Q: What does HSE06 ΔSCF on r²SCAN+rVV10 geometries give for a Ga atom (in CH2Ga; bonded to C, and to 3 O of the surface) of the adsorbed product of the step O-GaMe2* → O-Ga(CH2)* + CH4 (earlier: GaMe3 binds at O-H and loses Me as CH4) on hydroxylated β-Ga$_{2}$O$_{3}$(010) surface with 5.8 terminal and 5.8 bridging OH groups per nm² (surface coverage 0.73 nm⁻²) (remark: its lab check passed, but had no case like this; the product may have lower forms)?
A: The core-level Ga 2p3/2 binding-energy shift (relative to the substrate's own line) is 0.33 eV.